DFT results

Crystal, Symmetry, System, Functional, Remark, Result
monoclinic Mg₄BAsSe₄, #8, -, r2SCAN+rVV10, -, volume 20 Å³ per atom
cubic cesium tetrahydroborate, #216, (100) slab, r2SCAN, -, ionisation energy 6.7 eV
cubic Al₂CuCo₃Ti₂, #224, -, r2SCAN, the magnetic order is undecided, net magnetic moment μ 0.0 μB/atom
tetragonal CaB₃Te, #139, -, r2SCAN+rVV10, -, formation energy from the elements -0.7 eV per atom